Simulation summary

formula	space group	theory	heat of formation [eV per atom]
MgYSc<sub>2</sub>Zn<sub>4</sub>	R-3m	PET-OMat-S (machine-learned potential)	-0.32